Calculated properties

PBEsol ΔSCF on r²SCAN+rVV10 geometries predicts that a C atom (in C2H5; bonded to 2 H and C, and to Ir of the surface) of reacted GaEt3 (split into C2H5Ga (on Ir and O), C2H5 (on O) and C2H5 (on Ir)) on 0.25 ML O(fcc)/Ir(111)-(2×2) (surface coverage 0.98 nm⁻²) (remark: not checked against measurements; other products may be lower) has a core-level C 1s binding-energy shift (relative to C bonded to 2 H, C and Ga in gaseous GaEt3, after adding the adsorbate-free surface's work function) of -1.01 eV. HSE06 ΔSCF on r²SCAN+rVV10 geometries predicts that a C atom (in a molecule with no bond to the surface; bonded to 2 C and S) of intact adsorbed PhSH on CH₃-functionalized a-SiO₂ with 4.1 Si-CH₃ sites per nm² (surface coverage 0.69 nm⁻²) (remark: not checked against measurements; one small patch, and a learned potential made the glass) has a core-level C 1s binding-energy shift (relative to C bonded to 2 C and S in gaseous PhSH) of -1.06 eV. r²SCAN ΔSCF on r²SCAN+rVV10 geometries predicts that a C atom (in CO; bonded to O, and to 3 Mo of the surface) of reacted COS (split into CO (on Mo) and S (on Mo)) on bare Mo(110) slab (surface coverage 0.89 nm⁻²) (remark: not checked against measurements; other products may be lower) has a core-level C 1s binding-energy shift (relative to C bonded to O and S in gaseous COS, after adding the adsorbate-free surface's work function) of -6.07 eV, an initial-state part of the C 1s shift (relative to C bonded to O and S in gaseous COS, after adding the adsorbate-free surface's work function) of -1.50 eV and a final-state (screening) part of the C 1s shift (relative to C bonded to O and S in gaseous COS, after adding the adsorbate-free surface's work function) of -4.57 eV. HSE06 ΔSCF on r²SCAN geometries predicts that silicon-site boron complexed with interstitial oxygen in 4H-carborundum (4H polytype, charge -1, on the Si site with 4 C at 1.89 to 1.90 Å, atom: C with 1 O at 1.42 Å and 3 Si at 1.85 to 1.86 Å, 1.4 Å from the defect) (remark: such values missed their lab check) has a core-level C 1s binding-energy shift (relative to the same site in the perfect crystal) of 0.54 eV and a core-level C 1s binding-energy shift (relative to the mean over C's sites in the perfect crystal) of 0.57 eV. PBEsol ΔSCF on r²SCAN+rVV10 geometries predicts that a C atom (bonded to N and 2 C; C-N 1.36 Å, C-C 1.40 to 1.41 Å) of intact adsorbed benzotriazole on hydroxylated monoclinic HfO2(-111), with 2.3 terminal OH and 2.3 bridging OH per nm² (coverage 0.76 per nm²) (remark: not checked against measurements) has a core-level C 1s binding-energy shift (relative to C bonded to N and 2 C in gaseous benzotriazole, 1.38, 1.40 and 1.41 Å from its heavy neighbours) of -0.26 eV. RPBE ΔSCF on r²SCAN+rVV10 geometries predicts that a C atom (bonded to 3 H and N; C-N 1.44 Å; one of 4 alike) of intact adsorbed Sn(NMe2)4 on bare Ru(0001) slab (surface coverage 0.99 nm⁻²) (remark: not checked against measurements; partly dissociated, with a bond stretched by over 18%; at best metastable, as a reacted form is lower) has a core-level C 1s binding-energy shift (relative to C bonded to 3 H and N in gaseous Sn(NMe2)4, after adding the adsorbate-free surface's work function) of -1.26 eV. r²SCAN ΔSCF on r²SCAN+rVV10 geometries predicts that a C atom (in C8H21N2Si; bonded to 3 H and C; one of 4 alike) of reacted SiH2(NEt2)2 (split into C8H21N2Si (on Co and Si) and H (on Co)) on clean CoSi₂(111) surface with Si–Co–Si trilayer termination (surface coverage 0.91 nm⁻²) (remark: not checked against measurements; other products may be lower; the hole is probably overscreened in this small cell) has a core-level C 1s binding-energy shift (relative to C bonded to 3 H and C in gaseous SiH2(NEt2)2, after adding the adsorbate-free surface's work function) of 0.25 eV and a final-state (screening) part of the C 1s shift (relative to C bonded to 3 H and C in gaseous SiH2(NEt2)2, after adding the adsorbate-free surface's work function) of -1.66 eV. r²SCAN ΔSCF on r²SCAN+rVV10 geometries predicts that a C atom (in C2H5; bonded to 2 H and C, and to Si of the surface) of reacted C2H4 (turned into C2H5 (with H from the slab, on Si)) on hydrogen-passivated Si(111) surface with one H per outermost Si atom (surface coverage 0.87 nm⁻²) (remark: not checked against measurements; other products may be lower) has a core-level C 1s binding-energy shift (relative to C bonded to 2 H and C in gaseous C2H4) of -2.05 eV, an initial-state part of the C 1s shift (relative to C bonded to 2 H and C in gaseous C2H4) of 0.29 eV and a final-state (screening) part of the C 1s shift (relative to C bonded to 2 H and C in gaseous C2H4) of -2.34 eV. PBEsol ΔSCF on r²SCAN+rVV10 geometries gives a C atom (in CH3; bonded to 3 H, and to Si of the surface; one of 2 alike) of reacted AlMe2Cl (split into Al (on N), 2 × CH3 (on Si) and Cl (on Si)) on bare β-Si3N4(0001) (coverage 0.67 per nm²) (remark: not checked against measurements; the surface is metastable, as it has a lower form; other products may be lower) a core-level C 1s binding-energy shift (relative to C bonded to 3 H and Al in gaseous AlMe2Cl) of -0.55 eV. RPBE ΔSCF on r²SCAN+rVV10 geometries gives a C atom (in CH3; bonded to 3 H, and to 3 W of the surface; one of 2 alike) of reacted InMe3 (split into CH3In (on W) and 2 × CH3 (on W)) on bare W(110) slab (surface coverage 0.88 nm⁻²) (remark: not checked against measurements; other products may be lower) a core-level C 1s binding-energy shift (relative to C bonded to 3 H and In in gaseous InMe3, after adding the adsorbate-free surface's work function) of -0.14 eV. RPBE ΔSCF on r²SCAN+rVV10 geometries gives a C atom (in C2H6N; bonded to 3 H and N; one of 2 alike) of the adsorbed product of the step SiMe3(NMe2) → SiMe3* + NMe2* on clean (100) surface of TiN (surface coverage 0.86 nm⁻²) (remark: not checked against measurements; the product may have lower forms; the hole is probably overscreened in this small cell) a core-level C 1s binding-energy shift (relative to C bonded to 3 H and N in gaseous SiMe3(NMe2), after adding the adsorbate-free surface's work function) of -2.30 eV. r²SCAN ΔSCF on r²SCAN+rVV10 geometries predicts that a C atom (in CH3; bonded to 3 H, and to Si of the surface) of reacted AlMe3 (split into C2H6Al (on Ni and Si) and CH3 (on Si)) on NiSi(010) (clean surface, Pnma indexing, b = shortest axis) (surface coverage 0.89 nm⁻²) (remark: not checked against measurements; the thin slab distorts; the surface is metastable, as it has a lower form; other products may be lower) has a core-level C 1s binding-energy shift (relative to C bonded to 3 H and Al in gaseous AlMe3, after adding the adsorbate-free surface's work function) of -1.20 eV, an initial-state part of the C 1s shift (relative to C bonded to 3 H and Al in gaseous AlMe3, after adding the adsorbate-free surface's work function) of 1.22 eV and a final-state (screening) part of the C 1s shift (relative to C bonded to 3 H and Al in gaseous AlMe3, after adding the adsorbate-free surface's work function) of -2.42 eV. HSE06 ΔSCF on r²SCAN+rVV10 geometries gives a C atom (in CH3In; bonded to 3 H and In) of reacted InMe3 (split into CH3In (on O) and 2 × CH3 (on Al)) on bare α-Al2O3(0001) (coverage 0.73 per nm²) (remark: not checked against measurements; other products may be lower) a core-level C 1s binding-energy shift (relative to C bonded to 3 H and In in gaseous InMe3) of -0.13 eV. r²SCAN ΔSCF on r²SCAN+rVV10 geometries gives a C atom (in C2H5Zn; bonded to 2 H, C and Zn) of reacted ZnEt2 (split into C2H5Zn (on O) and C2H5 (on In)) on bare a-InGaZnO₄ (surface coverage 0.86 nm⁻²) (remark: not checked against measurements; one small patch, and a learned potential made the glass; other products may be lower) a core-level C 1s binding-energy shift (relative to C bonded to 2 H, C and Zn in gaseous ZnEt2) of -0.62 eV, an initial-state part of the C 1s shift (relative to C bonded to 2 H, C and Zn in gaseous ZnEt2) of 0.76 eV and a final-state (screening) part of the C 1s shift (relative to C bonded to 2 H, C and Zn in gaseous ZnEt2) of -1.38 eV. PBEsol ΔSCF on HSE06 geometries gives a C atom (bonded to 1 H at 1.08 Å and 3 Si at 1.86 to 1.87 Å; bonded to the added H; 3.9 Å into the 4H-SiC from the interface at the Si face (0001) of 4H-SiC) at a Si vacancy with added 4 H (charge 0; 3.2 Å into the 4H-SiC from the interface at the Si face (0001) of 4H-SiC) in a stack of SiO₂/4H-SiC (polar faces) (remark: atoms' shifts narrowly missed their lab check; one small model of the interface) a core-level C 1s binding-energy shift (relative to the mean line inside the 4H-SiC without the defect) of -0.03 eV, an initial-state part of the C 1s shift (relative to the mean line inside the 4H-SiC without the defect) of -0.30 eV and a final-state (screening) part of the C 1s shift (relative to the mean line inside the 4H-SiC without the defect) of 0.27 eV. PBEsol ΔSCF on r²SCAN+rVV10 geometries gives a C atom (bonded to O and Co, and to 2 Ru and Al of the surface; one of 2 alike) of intact adsorbed Co(CO)3(NO) on clean (110) surface of RuAl (surface coverage 1.00 nm⁻²) (remark: not checked against measurements; at best metastable, as a reacted form is lower) a core-level C 1s binding-energy shift (relative to C bonded to O and Co in gaseous Co(CO)3(NO), after adding the adsorbate-free surface's work function) of -3.52 eV. PBEsol ΔSCF on r²SCAN geometries gives oxygen-site carbon complexed with zirconium-site silicon in monoclinic zirconium(IV) oxide (charge -2, on the O site with 4 Zr at 2.15 to 2.27 Å, atom: C with 1 Si at 1.81 Å and 3 Zr at 2.24 to 2.25 Å, part of the defect) (remark: such values missed their lab check; less sure, as charge may have moved towards the hole) a core-level C 1s binding-energy shift (relative to interstitial C at charge +4) of -10.64 eV. r²SCAN ΔSCF on r²SCAN+rVV10 geometries gives a C atom (in C4H10Ga; bonded to 2 H, C and Ga; one of 2 alike) of reacted GaEt3 (split into C4H10Ga (on Co) and C2H5 (on Co)) on bare Co(0001) slab (surface coverage 1.19 nm⁻²) (remark: not checked against measurements; other products may be lower) a core-level C 1s binding-energy shift (relative to C bonded to 2 H, C and Ga in gaseous GaEt3, after adding the adsorbate-free surface's work function) of -1.30 eV, an initial-state part of the C 1s shift (relative to C bonded to 2 H, C and Ga in gaseous GaEt3, after adding the adsorbate-free surface's work function) of 1.05 eV and a final-state (screening) part of the C 1s shift (relative to C bonded to 2 H, C and Ga in gaseous GaEt3, after adding the adsorbate-free surface's work function) of -2.35 eV. RPBE ΔSCF on r²SCAN+rVV10 geometries gives a C atom (bonded to 2 H and 2 C; one of 2 alike) of intact adsorbed BuNH2 on bare Cu(111) (coverage 1.14 per nm²) (remark: not checked against measurements; the hole is probably overscreened in this small cell) a core-level C 1s binding-energy shift (relative to C bonded to 2 H and 2 C in gaseous BuNH2, 1.52 and 1.52 Å from its heavy neighbours, after adding the adsorbate-free surface's work function) of -0.76 eV.